DFT results

When the C2/m Al2O3(100)/P63/mmc K3As(10-11) interface is calculated with r²SCAN+rVV10 with HSE06 band edges, the valence band offset (film relative to the substrate) is -4.12 eV and the conduction band offset (film relative to the substrate) is 1.79 eV.
When the R-3m KPrS2(0001)/P63/mmc MoS2(0001) interface is calculated with r²SCAN+rVV10 with HSE06 band edges (remark: 4f levels left out), the valence band offset (film relative to the substrate) is 0.887 eV and the conduction band offset (film relative to the substrate) is 2.52 eV.
We ran r²SCAN+rVV10 on C2 BaTi2O5(10-1) on top of Fd-3m Ge(110) and found that its work of separation is 0.969 J m-2, its minimum distance across the interface d_min is 1.87 Å and its interfacial dipole energy is -0.388 eV.
When Fm-3m Cu(111) on top of P-3m1 BaMg2Bi2(0001) is calculated with r²SCAN+rVV10 (remark: this method failed a lab check: work of separation), the work of separation is 1.49 J m-2.
We ran DD-RSH-CAM with spin-orbit coupling on trigonal scandium tellurate (Sc2TeO6) (P321) and found that its theoretical smallest vertical gap relative to the band gap Eg, both from DD-RSH-CAM is 0.10 eV.
When Pm-3n Nb3Pt(110) on Pm-3m KZnF3(110) is calculated with r²SCAN+rVV10, the minimum distance across the interface d_min is 2.07 Å and the interfacial dipole energy is -0.663 eV.
We ran r²SCAN+rVV10 on Fm-3m Cu(111) on top of Fm-3m KCl(100) (remark: this method failed a lab check: work of separation) and found that its work of separation is 0.379 J m-2.
We ran r²SCAN+rVV10 on Pm-3m HoRh(100) on top of Pnma NiSi(011), fit 2 and found that its work of separation is 4.03 J m-2, its minimum distance across the interface d_min is 2.37 Å and its work function of the film minus that of the substrate is -0.568 eV.
We ran r²SCAN+rVV10 on Pnnm CrB4(100) on top of P63/mmc SrAgP(10-12) (remark: this method failed a lab check: work of separation) and found that its work of separation is 3.03 J m-2.
We ran r²SCAN+rVV10 on C2/m Ni3Sn4(20-1) on top of Fm-3m Fe3Si(111) and found that its work of separation is 3.25 J m-2, its minimum distance across the interface d_min is 2.28 Å and its work function of the film minus that of the substrate is 0.577 eV.
We ran r²SCAN+rVV10 with HSE06 band edges on Ti(0001)/single-layer PtS2 (remark: the sheet didn't stay whole; this method failed a lab check: a barrier's change between two contacts, against spectra) and found that its φBn is 2.10 eV and its φBp is 0.551 eV.
When a-SiO2/a-HfO2 (oxide layer: 75% W + 25% Zr) is calculated with r2SCAN (remark: a learned potential made the glass), the threshold-voltage change (ΔVTH) is -0.343 V, the change in thickness on adding the layer is 4.00 Å and the relative energy per cation (crystalline oxide = 0) is 0.189 eV.
When the P41212 SiO2(001)/Fm-3m SrO(100) interface is calculated with r²SCAN+rVV10 with HSE06 band edges, the valence band offset (film relative to the substrate) is -1.68 eV and the conduction band offset (film relative to the substrate) is 1.10 eV.
We ran r²SCAN+rVV10 on Cmcm BaPd(010) on top of Fm-3m TaN(100) and found that its work of separation is 0.863 J m-2, its minimum distance across the interface d_min is 2.83 Å and its work function of the film minus that of the substrate is -0.938 eV.
We ran r²SCAN+rVV10 on P-31m CdAs2O6(10-10) on Fm-3m Rb2TeCl6(100) and found that its work of separation is 0.292 J m-2, its minimum distance across the interface d_min is 2.90 Å and its interfacial dipole energy is 2.08 eV.
We ran r²SCAN+rVV10 on Pd(001) deposited on WO3(−101) (monoclinic tungsten trioxide type) (remark: this method failed a lab check: a work of adhesion's change between two substrates) and found that its work of separation is 0.650 J m-2, its work of adhesion (capped at twice the metal surface energy) is 0.648 J m-2 and its Young contact angle θY is 134 degrees.